DFT results

Within r2SCAN+rVV10, IrScGe in P-62m is found to have a magnetic moment of 0.0 μB per atom.
Within r2SCAN+rVV10, PtLaSrAs in R3m is found to have a density of 7.13 g/cm³ and a cohesive energy of 5.08 eV/atom.